Formula  Symmetry  Case  Theory  Remark  Result
Ag3F8  P21/c, no. 14  at 300 K  r²SCAN  -  frequency below which heat is carried (50%) 42 cm-1; frequency below which heat is carried (90%) 164 cm-1
lutetium calcium oxyborate  Cm, no. 8  -  r²SCAN  -  elastic constant (C44) 26.5 GPa; elastic constant (C55) 47.8 GPa; elastic constant (C66) 59.2 GPa; elastic constant (C15) 8.6 GPa; elastic constant (C25) 2.9 GPa; elastic constant (C35) 4.4 GPa
MgBe2As2  P-3m1, no. 164  electrons  HSE06 + SOC  -  highest power factor over relaxation time (300 K) 4.7 ×10¹⁰ W/(m K² s); highest power factor over relaxation time (600 K) 13 ×10¹⁰ W/(m K² s); highest power factor over relaxation time (900 K) 29 ×10¹⁰ W/(m K² s)
BaLa2Fe2O7  I4/mmm  -  r2SCAN+U  without LO-TO splitting  highest zone-center phonon frequency 601 cm⁻¹